Calculated properties

Calculations on Li₂CuVS₄ (P4̄2m) with r²SCAN yield a magnetic moment of 0.0 μB/atom.